With r2SCAN+rVV10, we obtain for the reaction Si-O + HCl → Si-Cl + H-O of one molecule with one Si-O bond in phosphosilicate glass with one P to eight Si (modelled as Si32P4O74) (at one 1.63 Å bond picked for a low transition state, with the attacked Si bonded to 4 O, and the leaving O to 2 Si at an angle of 137° to the bond, with the molecule beside it, before it reacts) (remark: the glass is a bond-switching model) a distance from the attacked Si to the leaving O of 1.63 Å, a distance from the attacked Si to the molecule's Cl of 3.52 Å, a distance from the molecule's Cl to the transferred H of 1.30 Å and a distance from the leaving O to the transferred H of 4.05 Å.
Calculations on Ge on Al's site in alpha-Al2O3 in R-3c (charge -1, atom: Al with 6 O at 1.90 to 1.93 Å, 2.8 Å from the defect) with r2SCAN ΔSCF (remark: such values missed their lab check, which had only other elements) yield a core-level Al 2p binding-energy shift (relative to the perfect crystal) of -0.59 eV, an initial-state part of the Al 2p shift (relative to the perfect crystal) of -0.55 eV and a final-state (screening) part of the Al 2p shift (relative to the perfect crystal) of -0.04 eV.
Calculations on the band of the wag of CH2 bonded to two C (one mode per cell) at the reacting site after the step Si-H* + Si(nPr)Cl3 → Si-Si(nPr)Cl2* + HCl on Si(100)-(2×1):H with one H bonded to each Si of every dimer (cell covering 1.2 square nanometres) with r2SCAN+rVV10 (remark: not checked against measurements; this method's intensities are noisy on Si and Ge, and weak ones by twofold or more; the product may have lower forms) yield an infrared intensity (per cell, field normal to the surface) of 0.3 km/mol.
Calculations on a C atom (bonded to 2 C and N) of intact adsorbed aniline on dried amorphous SiO2 substrate with exposed, strained silicon sites and 1.4 × 10¹⁴ free OH groups per cm² (θ = 0.69 nm⁻²) with PBEsol ΔSCF on r2SCAN+rVV10 geometries (remark: not checked against measurements; one small patch, and a learned potential made the glass; the surface is metastable, as it has a lower form) yield a core-level C 1s binding-energy shift (relative to C bonded to N and 2 C in gaseous aniline) of 0.74 eV.
With LAK on r2SCAN geometries, we obtain for an O atom (bonded to 3 In; 3.39 Å from the defect) at an O vacancy (charge 0; the missing O was bonded to 3 In and 1 Zn; nearest metals In at 1.5 Å, In at 2.0 Å, Zn at 2.8 Å, In at 2.8 Å and In at 3.3 Å) in low-density non-crystalline InGaZnO4 (mass density 5.24 g/cm³) (remark: such values missed their lab check; a learned potential made the glass) a quadrupole coupling C_Q of ¹⁷O of 4.98 MHz.
Calculations on gaseous TaO2F (name: fluorodioxotantalum) with ωB97M-V without VV10//ωB97X-D3(BJ) yield a dipole moment of 5.62 D.
With r2SCAN ΔSCF on r2SCAN+rVV10 geometries, we obtain for a surface O atom (bonded to H, and to Si of the adsorbate; donating an H bond to O; 0.8 Å above the adsorbate-free surface's top heavy atom) beside intact adsorbed SiCl4 on hydroxylated MgO(111), with 13.1 bridging OH per nm² (coverage 1.09 per nm²) (remark: its lab check passed, but had no case like this; a bond of the surface opens) a core-level O 1s binding energy (from the vacuum level of the adsorbate-free surface, calibrated to one measured line) of 535.37 eV, a core-level O 1s binding-energy shift (relative to the substrate's own line) of 3.14 eV, an initial-state part of the O 1s shift (relative to the substrate's own line) of 2.83 eV and a final-state (screening) part of the O 1s shift (relative to the substrate's own line) of 0.31 eV.
With r2SCAN, we obtain for an O atom (bonded to 3 In at 2.14 to 2.18 Å) in amorphous In-Ga oxide (In:Ga = 3:1) (defect-free, quenched sample 2) (remark: such values missed their lab check; a learned potential made the glass; the sign means little, as η is near 1) a quadrupole coupling C_Q of ¹⁷O of -3.68 MHz and a field-gradient asymmetry η of 0.91.
Calculations on dissociative electron ionisation of an isolated Rh(C2H4)(CO) molecule into Rh(C2H4)⁺, neutral CO and 2 outgoing electrons with B2GP-PLYP-D3(BJ)//ωB97X-D3(BJ) (remark: not checked against measurements) yield a thermochemical threshold energy at 0 K of 9.06 eV.
Calculations on the reaction Si-C + CH3OH → Si-OCH3 + H-C of one molecule with one Si-C bond in hydrogenated amorphous silicon carbonitride (SiCN:H) with 39% H (modelled as Si36N22C28H54) (at one 1.89 Å bond picked for a low product, with the attacked Si bonded to 1 H, 1 N and 2 C, and the leaving C to 1 H and 3 Si at angles of 90°, 110° and 146° to the bond) with rev-vdW-DF2 on r2SCAN+rVV10 geometries (remark: not checked against measurements; the glass is a bond-switching model) yield an energy of the molecule beside the bond before it reacts (relative to the free gas and the empty glass) of -0.58 eV.
Calculations on gaseous ZnH(NEtMe) (name: (ethylmethylamido)hydridozinc) with ωB97M-V//ωB97X-D3(BJ) (remark: the ion is at best metastable) yield a Zn 4s share of the extra electron's orbital in the relaxed anion of 34 %, a H 1s share of the extra electron's orbital in the relaxed anion of 17 %, a share of the extra electron's orbital in the relaxed anion that lies outside the free atoms' occupied shells of 40 % and a root-mean-square radius of the extra electron's orbital in the relaxed anion of 2.4 Å.
Calculations on MoBr4 + SiH3 → MoBr3 + SiH3Br (abstraction, gas phase) with ωB97M-V//ωB97X-D3(BJ) (remark: this method missed its lab check on transition metals' reaction enthalpies) yield a reaction enthalpy at 298 K of -128.4 kJ/mol, a Gibbs energy of reaction at 100 °C and 1 bar of -133.8 kJ/mol, a Gibbs energy of reaction at 200 °C and 1 bar of -135.8 kJ/mol, a Gibbs energy of reaction at 300 °C and 1 bar of -137.7 kJ/mol and a Gibbs energy of reaction at 400 °C and 1 bar of -139.7 kJ/mol.
Calculations on an isolated slab with 5 metal-atom layers built from bulk P21/c ZrO2 in the (-111) orientation (each face with 1 extra O in peroxide form per 44 Å² surface cell) with r2SCAN+rVV10 (remark: the same calculation in HSE06 missed its lab check; the k-mesh can miss a band edge) yield an ionisation energy (from the bulk band edge, mean of both faces) of 7.37 eV.
Calculations on SiCl3F* → SiCl3* + F* on Co/Si-terminated CoSi(100) with harmonic transition-state theory on RPBE//rev-vdW-DF2 (remark: DFT didn't follow the whole path) yield a log10 of the backward rate constant in s⁻¹ (300 °C, per site at unit coverages) of 2.7 and a log10 of the reaction probability per collision from the gas (300 °C) of -10.8.
Calculations on a tetragonal P4mm PbZr0.5Ti0.5O3(001) ferroelectric capacitor with Pt(001) electrodes under short-circuit boundary conditions (17 cation planes thick, ending in PbO, ordered alloy, fcc Pt strained to fit the film, abrupt single-domain model, planes counted from the interface that the polarization points away from) with r2SCAN+rVV10 (remark: not checked against measurements) yield an out-of-plane polar cation-anion offset in cation plane 13 of 0.46 Å, an out-of-plane polar cation-anion offset in cation plane 14 of 0.35 Å, an out-of-plane polar cation-anion offset in cation plane 15 of 0.46 Å, an out-of-plane polar cation-anion offset in cation plane 16 of 0.36 Å and an out-of-plane polar cation-anion offset in cation plane 17 of 0.39 Å.
Calculations on the reaction Mo(NMe2)4 → C8H23MoN4* + H* (by C-H scission; Mo(NMe2)4 = tetrakis(dimethylamido)molybdenum) on clean (110) facet of Mo (supercell area 1.12 nm², p_gas = 10 Pa) with transition-state theory on r2SCAN+rVV10 (remark: this method missed its lab check on sticking probabilities; other bonds change too; the adsorbed molecule has a nearly broken bond; with estimated vibrations) yield a Arrhenius activation energy of the reaction from the adsorbed state (250 °C) of 0.32 eV, a log10 of the prefactor of the reaction from the adsorbed state in s⁻¹ (250 °C) of 13.0 and a log10 of the rate constant of the reaction from the adsorbed state in s⁻¹ (250 °C) of 9.9.
With r2SCAN+rVV10, we obtain for monoclinic (P21/c) Hf0.5Zr0.5O2 with Ce on 6.25% of the cation sites (clamped to the polar phase's (001) plane at -3% biaxial strain, in its own lowest orientation, one quasi-random Hf15Zr15Ce2O64 cell) a mean Bader charge of Ce of 2.40 e, a mean Bader charge of Hf of 2.71 e, a mean Bader charge of Zr of 2.67 e and a mean Bader charge of O of -1.34 e.
Calculations on one impact of a neutral 25 eV Ar atom on clean Si0.5Ge0.5(100) p(2x2) slab with tilted dimers (incident along the normal, aimed at a point 0.1 Å from the middle of the widest gap between the top atoms, on a line that passes 0.51 Å from Ge 2.9 Å below the top and 1.52 Å from Ge 4.3 Å below the top, slab at 0 K) with PBEsol on r2SCAN geometries (remark: not checked against measurements; one trajectory, not a mean; too near zero to tell its sign) yield a lasting energy change (of the relaxed slab and whatever left it, at rest, over the untouched slab and the free projectile) of -0.02 eV.
With PBEsol, we obtain for polar orthorhombic HfO2 (space group Pca2_1) with 12.5% of the cations replaced by Y and 12.5% by Ta (zero pressure, single Hf24Y4Ta4O64 SQS realization, uniform (no nucleation or domain walls) switching through the tetragonal phase) (remark: the same calculation in r2SCAN+rVV10 missed its lab check; real films switch at far lower fields) an intrinsic coercive field from the path's steepest slope (forward) of 12.7 MV/cm and an intrinsic coercive field from the path's steepest slope (backward) of 14.6 MV/cm.
Calculations on gas-phase ligand exchange between ZrF4 and Al(CH3)2Cl to form ZrClF3 and Al(CH3)2F with r2SCAN-D4//ωB97X-D3(BJ) (remark: not checked against measurements) yield a reaction enthalpy at 298 K of -0.3 kJ/mol.
With r2SCAN, we obtain for calcium-doped Hf0.5Zr0.5O2 in the polar Pca2_1 phase, Ca on 3.12% of cation sites with compensating V_O on 1.56% of O sites ((001) film with εxx = εyy = -1% in the film plane, one quasirandom Zr16Hf15CaO63 supercell, monodomain, index 1 for the long axis, index 3 for the polarization direction relative to fluorite) (remark: not checked against measurements) an elastic constant C11 of 397 GPa, an elastic constant C22 of 394 GPa, an elastic constant C33 of 403 GPa, an elastic constant C23 of 138 GPa, an elastic constant C13 of 125 GPa and an elastic constant C12 of 167 GPa.
Calculations on dissociative electron ionisation of an isolated SiCl2(OSiH3) molecule into SiCl2⁺, neutral SiH3O and 2 outgoing electrons with ωB97M-V//ωB97X-D3(BJ) (remark: not checked against measurements) yield a thermochemical threshold energy at 0 K of 13.23 eV.
With PBEsol, we obtain for a single W adatom on Zn(1 ML, pseudomorphic)/Cu(111) (remark: the same calculation in r2SCAN+rVV10 missed its lab check on metal adatoms; the adatom is metastable, as it's lower once it enters or rearranges the surface; functionals disagree on its spin; the added element's arrangement is assumed) an adsorption energy from the free atom (negative if bound) of -3.982 eV.
With r2SCAN, we obtain for an In atom (with a share of the trapped electrons; neighbours O at 2.13, 2.13, 2.27, 2.48 and 2.59 Å; nearest metal Zn at 2.86 Å; 4.5 Å from the defect) at interstitial H (charge -1; as a hydroxyl; nearest metals Zn at 2.4 Å, Ga at 2.5 Å, Ga at 2.6 Å, In at 2.8 Å and Ga at 2.8 Å) in amorphous mixed oxide of indium, gallium and zinc in the atomic proportions 2:1:2 (remark: such values missed their lab check, which had only other elements; a learned potential made the glass; the structure isn't a minimum in HSE06; it may ionize in a larger cell; metals trap two of the electrons, and in HSE06 such forms are almost never as stable as charge +1; includes a lasting rearrangement of the glass; the sign means little, as η is near 1) a quadrupole coupling C_Q of ¹¹⁵In of 191 MHz and a field-gradient asymmetry η of 0.97.